CuInSnTe4 in I-4 by r2SCAN with spin-orbit coupling -> Rashba spin-orbit coupling strength at the top of the valence band in r2SCAN 0.48 eV Å, valence-band-edge valley splitting calculated with r²SCAN 0.000 meV
BeK₄O₄Zn in No. 23 by r2SCAN -> volume per atom 15 Å3/atom
F₆Hg₃Te in No. 148 by rev-vdW-DF2 -> volume per atom 19 Å3/atom
FrO₆TaU in No. 4, temperature: 300 by r2SCAN -> c-axis phonon thermal conductivity κph at T = 300 K (Boltzmann transport equation, r²SCAN meta-GGA) 1.41 W/m-K
rocksalt niobium(IV) carbide in No. 225 by isotropic Eliashberg theory in r2SCAN -> superconducting Tc within the isotropic approximation to Eliashberg theory 16.3 K; vs experimental value: superconducting temperature 10.3 K
BiCd₂O₆V in No. 36 by r2SCAN -> maximum electromechanical coupling coefficient k_t² 1.0 %, maximum longitudinal piezoelectric coefficient d33 3.9 pC/N, maximum longitudinal piezoelectric stress coefficient 0.56 C m⁻², highest e31,f of a substrate-clamped film 0.50 C m⁻², highest longitudinal piezoelectric g constant 27.1 mV m/N, max. harvester FoM e31,f²/ε 2.0 GPa
scandium monoarsenide in No. 194 by r2SCAN -> E_form -1.6 eV per atom; vs experimental value: ScAs (Fm-3m): formation enthalpy -268 kJ/mol (298 K)
BaS₈Zn₇ in No. 115 by r2SCAN -> density 4.29 g/cm³, ΔE vs. competing phases 28 meV per atom, E_coh per atom 3.37 eV per atom
Br₆HfIn₂ in No. 147 by r2SCAN+rVV10 with independent particles and HSE06's gap, at 589 nm -> birefringence at 589 nm (if below the direct band gap) 0.109, refractive index at 589 nm (for photon energies below the direct gap) 2.31
CaIn₂Te in No. 139, substrate: InAs(001) by r2SCAN+rVV10 -> misfit strain for the best simple lattice match to InAs(001) 1.6 %, ε_misfit on InAs(001) (best match with symmetry retained) 1.6 %, lattice mismatch strain with InAs(001) for the best simple match that retains symmetry 1.6 %, area of the smallest interface cell matching the InAs(001) substrate to within 2% 18 Å²
Ge₂Pd₂Sr in No. 139 by r2SCAN -> solar absorptance αs (flat surface) 40 %, quasi-static Q_LSPR (−ε1/ε2) at 633 nm 0.40, R(633 nm) 55 %, luminous transmittance in daylight (10 nm film) 50 %
BrF₃GePb in No. 156 by r2SCAN -> calculated band gap 3.0 eV
In₇Pt₂Y in No. 139 by r2SCAN -> hyperbolic bandwidth 0.00 eV, CIELAB chroma 5, lightness in CIE L*a*b* colour space 83, a* -1, b* value 5, minimum principal-axis plasma energy ħω_p,min 4.36 eV
Cs₂P₃ in No. 69 by r2SCAN -> calculated smallest direct band-gap energy Eg,dir 1.08 eV
CsP₂Rh₂ in No. 139 by r2SCAN -> room-temperature resistivity 20 micro-ohm cm
AuBiK₂ in No. 63 by r2SCAN -> electronic dielectric constant 8.10